Computed values

| Compound | Symmetry | System | Method | Remark | Result |
|---|---|---|---|---|---|
| monoclinic ZrO2 | P21/c | Zn on Zr's site, charge -1, spin 1/2, about C1 symmetry | HSE06 hybrid DFT | this charge is never the stable one | N↑ − N↓ summed over all O atoms 1.03 electrons; N↑ − N↓ summed over all Zn atoms 0.00 electrons; N↑ − N↓ summed over all Zr atoms -0.03 electrons |
| tetragonal rutile SnO₂ | - | substitutional Tc on the Sn site, charge +2, spin 1/2, about D2h symmetry | r2SCAN on HSE06 geometries | - | N↑ − N↓ summed over all O atoms 0.12 electrons; N↑ − N↓ summed over all Sn atoms 0.06 electrons; N↑ − N↓ summed over all Tc atoms 0.82 electrons |